{"formula": "a 3-layer stack of GaSe in AbbA BccB CaaC stacking", "case": "sites lettered from the bottom, anions in capitals", "xc": "rev-vdW-DF2", "remark": "not checked against measurements", "mean electrostatic potential at the atomic positions in layer 2 referenced to that in layer 1 (bottom layer counted first) [mV]": -14.2, "mean electrostatic potential at the atomic positions in layer 3 referenced to that in layer 2 (bottom layer counted first) [mV]": -34.8}
{"formula": "rock-salt TiN", "case": "cell and coordinates from the r²SCAN meta-GGA", "xc": "PBEsol", "product of bulk resistivity and electron mean free path, ρ₀λ, for constant mean free path [×10⁻¹⁶ Ω m²]": 6.02}
{"formula": "pristine CoSi2(111) terminated by a complete Si–Co–Si triple layer", "case": "O atom (in OH; bonded to H, and to Si of the surface) of reacted EtCOOH (split into C3H5O (on Co and Si) and OH (on Si)), adsorbate coverage of 0.91 per nm²", "xc": "PBEsol ΔSCF on r2SCAN+rVV10 geometries", "remark": "not checked against measurements; other products may be lower", "core-level O 1s binding-energy shift (relative to O bonded to H and C in gaseous EtCOOH, after adding the adsorbate-free surface's work function) [eV]": -3.54}
{"formula": "[In(NH3)3(H2O)3]3+ in water", "case": "S = 0 state in an octahedral environment", "xc": "ωB97M-V/SMD//B3LYP-D4 with 12 explicit outer waters", "net intrinsic atomic orbital charge of the outer-sphere water molecules [e]": 0.57}
{"formula": "gaseous Rh(O2CH)3⁻", "case": "doublet, anion of: tris(formato)rhodium", "xc": "ωB97X-D3(BJ)", "zero-point energy [eV]": 1.936}
{"formula": "perovskite-type SrTiO3 in which magnesium replaces 1 of the strontium atoms in 4 formula units", "case": "stress-free, space group Pm, pseudocubic axes a ≤ b ≤ c", "xc": "r2SCAN+rVV10", "remark": "this method missed its lab check; the cell is polar, so this may be a frozen ferroelectric's response; omits the quantum motion that keeps real SrTiO3 non-polar", "a-axis soft-mode frequency [cm⁻¹]": 104, "soft-mode frequency along the b axis [cm⁻¹]": 97, "soft-mode wavenumber along c [cm⁻¹]": 71, "soft-mode share of the a-axis lattice permittivity": 0.14, "proportion of the ionic dielectric response along b arising from the soft phonon": 0.43, "fraction of the c-axis ionic permittivity due to the soft mode": 0.10}
{"formula": "the reaction CHCC* + O* → CCC* + OH* on Mo(111)", "xc": "r2SCAN+rVV10//rev-vdW-DF2", "remark": "the same calculation in rev-vdW-DF2 missed its lab check", "activation energy relative to the separately adsorbed reactants [eV]": 1.77}
{"formula": "Ga2O3", "sg": "C2/m", "case": "β-gallia-type structure, axes b < c < a, β = 104°, in biaxial tension in (100), equal strains in the plane, free along its normal", "xc": "r2SCAN", "remark": "past the first instability in r2SCAN", "change in volume when biaxially strained by 8% [%]": 6.8, "change in volume when biaxially strained by 8.6% [%]": 7.7, "change in volume when biaxially strained by 9% [%]": 8.3, "change in volume when biaxially strained by 9.2% [%]": 8.8, "change in volume when biaxially strained by 9.5% [%]": 9.2, "change in volume when biaxially strained by 10% [%]": 10.4}
{"formula": "gas-phase dissociative electron attachment e⁻ + SiEt(OMe)3 → SiEt(OMe)2 + OCH3⁻", "xc": "B2GP-PLYP-D3(BJ)//ωB97X-D3(BJ)", "remark": "not checked against measurements", "0 K thermochemical limit for the reaction [eV]": 3.73}
{"formula": "hydroxylated (-111) surface of monoclinic ZrO2, with 4.5 bridging OH groups per nm²", "case": "tetrakis(dimethylamido)hafnium adsorbed on a full inhibitor layer of bis(dimethylamino)dimethylsilane (bound by SiMe2(NMe2)2 + H* → SiC4H12N* + C2H7N; 2.3 per nm²), 1.33 nm² supercell, gas pressure 10 Pa", "xc": "transition-state theory on optB88-vdW//r2SCAN+rVV10", "remark": "not checked against measurements; the reference layer relaxed to a lower form; with estimated vibrations", "log10 of the equilibrium site occupancy (fraction of sites) by the intact molecule at 250 °C, neglecting reactions": -8.8}
{"formula": "gaseous Mo(acac)3", "case": "acac: acetylacetonate", "xc": "ωB97M-V//PBE0-D3(BJ)", "ground-state spin multiplicity": 4}
{"formula": "OH-covered a-InGaZnO4 with 6.9 OH nm⁻²", "case": "reaction O-H* + AlMe3 → O-AlMe2* + CH4 (first ligand exchange), 1.16 nm² slab cell", "xc": "HSE06-D3(BJ)//r2SCAN+rVV10", "remark": "r2SCAN+rVV10 missed its lab check on barriers; one patch of a glass that a learned potential made", "activation energy from the adsorbed state [eV]": 0.54, "relative energy of the transition state (zero = separated reactants) [eV]": -1.33, "reverse barrier from the adsorbed products [eV]": 1.99}